Simulation summary

LiPbClF₂ [Cmcm] was studied in r2SCAN meta-GGA, where its hole mass (along a) equals 1.1 m_e, its hole mass (along c) equals 5.2 m_e and its hole mass (along b) equals 22 m_e.
Gd3NbO7 [C2221] was studied in r2SCAN meta-GGA, where its hole mass (along a) equals 1.3 m_e, its hole mass (along b) equals 3.0 m_e and its hole mass (along c) equals 4.3 m_e.
ScGaTeO6 [P-31c] was studied in r2SCAN meta-GGA, where its hole mass (in the ab plane) equals 6.8 m_e and its hole mass (along c) equals 2.3 m_e.
C4N5S3Cl3 [P21/m] was studied in r2SCAN+rVV10, where its hole mass (at 17° from [101]) equals 1.4 m_e, its hole mass (along b) equals 1.4 m_e and its hole mass (at 12° from [10−1]) equals 7.1 m_e.
Cs₂PbF₈ [C2/m] was studied in r2SCAN meta-GGA, where its hole mass (along b) equals 13 m_e and its hole mass (at 23° from [101]) equals 28 m_e.
C₁₄H₈F₁₆I₂N₂ [P1̄] was studied in r2SCAN+rVV10, where its hole mass (at 3° from a) equals 27 m_e.
HgC2NH2I2 [P-1] was studied in r2SCAN+rVV10, where its hole mass (at 18° from the normal to the ac plane) equals 1.2 m_e, its hole mass (at 25° from [1−10]) equals 1.9 m_e and its hole mass (at 13° from c) equals 8.2 m_e.
Rb₃Sr₂CaCl₉ [P3̄m1] was studied in r2SCAN+rVV10, where its hole mass (in the ab plane) equals 2.6 m_e and its hole mass (along c) equals 2.8 m_e.
C₃H₁₁Br₃InNSi [P2₁/c] was studied in r2SCAN+rVV10, where its hole mass (along b) equals 8.4 m_e, its hole mass (at 5° from [10−1]) equals 9.6 m_e and its hole mass (at 24° from the normal to the bc plane) equals 46 m_e.
KPbSbBr6 [P-31c] was studied in r2SCAN+rVV10, where its hole mass (in the ab plane) equals 29 m_e and its hole mass (along c) equals 13 m_e.
Within r2SCAN+rVV10, C11H9F3N2O3 [P-1] is found to have a hole mass (at 2° from a) of 1.9 m_e and a hole mass (at 2° from the normal to the ab plane) of 22 m_e.
Within r2SCAN+U, NaLi2CoF6 [P1] is found to have a hole mass (at 22° from the normal to the bc plane) of 12 m_e and a hole mass (at 10° from [01−1]) of 32 m_e.
Within r2SCAN+rVV10, La₃CI₅ [P1̄] is found to have a hole mass (at 13° from b) of 0.56 m_e, a hole mass (at 26° from [10−1]) of 2.8 m_e and a hole mass (at 13° from the normal to the bc plane) of 4.9 m_e.
MgSeO3 [Pnma] was studied in r2SCAN meta-GGA, where its hole mass (along c) equals 2.0 m_e, its hole mass (along a) equals 2.0 m_e and its hole mass (along b) equals 5.6 m_e.
Within r2SCAN+rVV10, C₁₅H₁₈N₂O₂S [P1̄] is found to have a hole mass (at 24° from [10−1]) of 9.9 m_e, a hole mass (at 3° from [101]) of 20 m_e and a hole mass (at 13° from the normal to the ac plane) of 29 m_e.
Within r2SCAN meta-GGA, YZrSbO₆ [P3̄1c] is found to have a hole mass (in the ab plane) of 9.5 m_e and a hole mass (along c) of 2.7 m_e.